{"formula": "ScAs₃O₉", "sg": "Cc", "case": "at 300 K", "xc": "DFT (r2SCAN)", "lattice thermal conductivity [W/(m·K)]": 1.9, "monoisotopic lattice thermal conductivity [W/(m·K)]": 1.9, "lattice thermal conductivity including grain-boundary scattering (100 nm grains) [W/(m·K)]": 1.5, "phonon thermal diffusivity [mm²/s]": 0.93, "C_V/V [MJ/(m³ K)]": 2.01, "specific-heat-weighted anharmonic phonon linewidth in percent of frequency": 2.8}
{"formula": "Ruddlesden-Popper Ca₄Ti₃O₁₀", "case": "at 300 K", "xc": "DFT (r2SCAN)", "a-axis lattice thermal conductivity [W/(m·K)]": 2.6, "lattice thermal conductivity κ_l in the b direction [W/(m·K)]": 2.8, "lattice thermal conductivity along the c axis [W/(m·K)]": 2.3}
{"formula": "BiSc(BO₃)₂", "sg": "R-3", "case": "at 300 K", "xc": "DFT (r2SCAN)", "lattice thermal conductivity [W/(m·K)]": 4.7, "monoisotopic lattice thermal conductivity [W/(m·K)]": 4.8, "lattice thermal conductivity including grain-boundary scattering (100 nm grains) [W/(m·K)]": 3.5, "phonon thermal diffusivity [mm²/s]": 2.0, "C_V/V [MJ/(m³ K)]": 2.39, "specific-heat-weighted anharmonic phonon linewidth in percent of frequency": 2.5}
{"formula": "V₄Al₂₃", "sg": "P6₃/mmc", "case": "at 300 K", "xc": "DFT (r2SCAN)", "remark": "metallic, and in good metals electrons carry most of the heat; the lattice part leaves out scattering by electrons, so may be too high", "a-axis lattice thermal conductivity [W/(m·K)]": 3.9, "lattice thermal conductivity κ_l in the b direction [W/(m·K)]": 3.9, "lattice thermal conductivity along the c axis [W/(m·K)]": 3.7}
{"formula": "Ca₆MnO₈", "sg": "Fm-3m", "case": "at 300 K", "xc": "r²SCAN+U", "lattice thermal conductivity [W/(m·K)]": 9.7, "monoisotopic lattice thermal conductivity [W/(m·K)]": 9.8, "lattice thermal conductivity including grain-boundary scattering (100 nm grains) [W/(m·K)]": 6.1, "phonon thermal diffusivity [mm²/s]": 4.0, "C_V/V [MJ/(m³ K)]": 2.44, "specific-heat-weighted anharmonic phonon linewidth in percent of frequency": 1.5}